First-principles data

| Compound | Space group | System | Method | Minimum Y–Y nearest-neighbor distance [angstrom] | Shortest Y–Al distance [angstrom] | Minimum Al–Al nearest-neighbor distance [angstrom] |
|---|---|---|---|---|---|---|
| YAl$_{2}$ | #227 | Y randomly substituted for Al, concentration 9% on the aluminum sublattice, 5.9 per 100 sites overall | PBEsol | 2.81 | 2.84 | 2.59 |